Simulation summary

We ran vdW-DF2 on lonsdaleite-type tin (-1% biaxial strain in the (0001) plane) and found that its lowest ω_opt(Γ) (< 0 if imaginary) is 27.05 cm-1. We ran DFT (PBEsol) on Hf₄C₃N [Cmmm] and found that its lowest ω_opt(Γ) (< 0 if imaginary) is 123.3 cm-1, its electron-phonon coupling strength λ is 0.318 and its electron mean free path λ (300 K) is 13.40 nm. We ran SevenNet-l3i5 (machine-learned potential) on L12 Fe₃Ge (+0.8% biaxial strain in the (001) plane) and found that its lowest ω_opt(Γ) (< 0 if imaginary) is 117.1 cm-1. We ran MACE-MPA-0 (machine-learned potential) on Ca₃Al₄Zn₂ [P6̄2m] and found that its lowest ω_opt(Γ) (< 0 if imaginary) is 102.2 cm-1. When Rh₂CuGa [Fm3̄m] is calculated with LDA+SOC, the lowest ω_opt(Γ) (< 0 if imaginary) is 178.6 cm-1. When Sr₃SSe₂ [P3̄m1] is calculated with r2SCAN+D3(BJ), the lowest ω_opt(Γ) (< 0 if imaginary) is 82.38 cm-1, the orientationally averaged electronic relative permittivity εr,∞ is 4.593, the n_avg (long-wavelength limit, mean over directions) is 2.143 and the birefringence Δn (ne − no) is -0.003. When L10 NbIr (-1.5% uniaxial strain along [100]) is calculated with r2SCAN meta-GGA, the lowest ω_opt(Γ) (< 0 if imaginary) is 148.9 cm-1. We ran r2SCAN meta-GGA on PtCo₃Al₄ [P4/mmm] and found that its lowest ω_opt(Γ) (< 0 if imaginary) is 68.65 cm-1. When Ga₂O₃ (gallium(III) oxide) [C2/m] is calculated with PET-OMat-S (machine-learned potential), the lowest ω_opt(Γ) (< 0 if imaginary) is 49.02 cm-1. We ran r2SCAN+D3(BJ) on chalcopyrite lithium indium telluride (+2.4% biaxial strain in the (110) plane, other dimensions held) and found that its lowest ω_opt(Γ) (< 0 if imaginary) is 46.78 cm-1, its orientationally averaged electronic relative permittivity εr,∞ is 6.378 and its n_avg (long-wavelength limit, mean over directions) is 2.526. We ran HSE06 hybrid DFT on CaLaNi2Si4 [Amm2] and found that its lowest ω_opt(Γ) (< 0 if imaginary) is 112.0 cm-1. We ran PET-OMat-S (machine-learned potential) on GaB₂ [P6/mmm] (on the lattice of AlB2) and found that its lowest ω_opt(Γ) (< 0 if imaginary) is 172.1 cm-1. When GaSiO₃ [P3̄1m] (+2.25% shear strain between [0001] and [11-20]) is calculated with r2SCAN+D4, the lowest ω_opt(Γ) (< 0 if imaginary) is 190.0 cm-1, the orientationally averaged electronic relative permittivity εr,∞ is 3.295 and the n_avg (long-wavelength limit, mean over directions) is 1.815. We ran r2SCAN meta-GGA on WC-type molybdenum phosphide (+3.6% shear strain between [11-20] and [0001]) and found that its lowest ω_opt(Γ) (< 0 if imaginary) is 371.0 cm-1. We ran DFT (PBEsol) on ordered Mg₀.₂Cd₀.₈Se [I4̄] and found that its lowest ω_opt(Γ) (< 0 if imaginary) is 46.75 cm-1. We ran MACE-MPA-0 (machine-learned potential) on NbPd₂Zn₃ [P4mm] and found that its lowest ω_opt(Γ) (< 0 if imaginary) is 70.18 cm-1. When HfTa₂Pt₂S₁₀ [C2/m] (+1.5% biaxial strain in the (100) plane, other dimensions held) is calculated with r2SCAN+D3(BJ), the lowest ω_opt(Γ) (< 0 if imaginary) is 43.67 cm-1. When Sr₂RuHgO₆ [C2/m] is calculated with DFT (PBEsol), the lowest ω_opt(Γ) (< 0 if imaginary) is 71.24 cm-1. When MgScIrNi [F-43m] is calculated with PET-OMat-S (machine-learned potential), the lowest ω_opt(Γ) (< 0 if imaginary) is 136.8 cm-1. When Mg₂Cd₃S₃Te₂ [R3m] (+0.8% uniaxial strain along [11-20]) is calculated with r2SCAN meta-GGA, the lowest ω_opt(Γ) (< 0 if imaginary) is 25.24 cm-1. We ran r2SCAN meta-GGA on CuAgB2S2Se2 [C2] (-1.6% biaxial strain in the (010) plane) and found that its lowest ω_opt(Γ) (< 0 if imaginary) is 44.26 cm-1, its orientationally averaged electronic relative permittivity εr,∞ is 8.141 and its n_avg (long-wavelength limit, mean over directions) is 2.853. When Cd₃As₂O₈ [P1̄] (on the lattice of Cu3As2O8) is calculated with r2SCAN meta-GGA, the lowest ω_opt(Γ) (< 0 if imaginary) is -51.72 cm-1. We ran PET-OMat-S (machine-learned potential) on ordered Sn₀.₂Ge₀.₈ [R3m] (-0.8% uniaxial strain along [0001]) and found that its lowest ω_opt(Γ) (< 0 if imaginary) is 33.94 cm-1. When Nb2H [C222] is calculated with HSE06 hybrid DFT, the lowest ω_opt(Γ) (< 0 if imaginary) is 170.2 cm-1.